Computed values

diamond (C), NV center (Vac_C–N_C), charge -1, spin 1, about C3v symmetry, nucleus: C with 4 C at 1.53 to 1.55 Å, 2.44 Å from the atom with the most spin, mean of 3 alike
functional: PBEsol on HSE06 geometries
isotropic HFCC for ¹³C: 13.5 MHz
¹³C anisotropic hyperfine parameter b (A∥ = a + 2b): 1.78 MHz
spin-up minus spin-down electron count in the atom's Voronoi cell: 0.028 electrons

4H-SiC [P6_3mc, No. 186], silicon self-interstitial (Si_i), 4H polytype, charge +3, spin 1/2, about C3v symmetry, nucleus: C with 4 Si at 1.87 to 1.90 Å, 4.7 Å from the atom with the most spin, mean of 3 alike
functional: DD-PBE0 on HSE06 geometries
remark: this charge is never the stable one
isotropic HFCC for ¹³C: 6.17 MHz
¹³C anisotropic hyperfine parameter b (A∥ = a + 2b): 0.80 MHz
spin-up minus spin-down electron count in the atom's Voronoi cell: 0.008 electrons